Calculated properties

Task: estimate the DFT (r2SCAN) result for MoCrAl4 (Pmmm).
Answer: G 68 GPa and modulus of elasticity in tension 170 GPa

Task: estimate the DFT (r2SCAN) result for CaZnSn2 (P4/nmm).
Answer: volume per atom 24.4 Å³ per atom

Q: What does r2SCAN+rVV10 give for WNi3P4 (P2_1/m)?
A: The net magnetic moment μ is 0.00 μB per atom.

Q: What does DFT (r2SCAN) give for CrRu4Ga2Al (I4mm)?
A: The enthalpy of formation is -0.36 eV per atom.

Task: estimate the diffusion Monte Carlo on cohesion (with LDA's fixed nodes) result for wurtzite beryllium monoxide (P6_3mc).
Answer: DMC cohesive energy 6.11 eV per atom
Measurements on it find a cohesive energy of 1183.1 kJ/mol, or 6.131 eV per atom (298.15 K, enthalpy of atomisation at 298 K).

Q: What does r2SCAN+rVV10 give for Mg9N2Te6 (I-43m)?
A: The theoretical density is 3.97 g/cm³ and the E_coh per atom is 3.18 eV per atom.

Q: What does PBEsol+DMFT at 600 K with a fixed double counting give for HfTiCrC (P4mm) (double counting: fixed, bands: pbesol, kelvin: 600)?
A: The DMFT magnetic-ion character of the band-edge states (lesser of the two edge values, 0 if there is no gap or a broad band defines it) is 0.00 %.

Task: estimate the r2SCAN+DMFT at 600 K with a fixed double counting result for Fe2Rh3Si (P-3m1) (double counting: fixed, bands: r2scan, kelvin: 600).
Answer: DMFT magnetic-ion character of the band-edge states (lesser of the two edge values, 0 if there is no gap or a broad band defines it) 0.00 % and average long-lived magnetic moment of the Fe atoms from DMFT 2.80 Bohr magnetons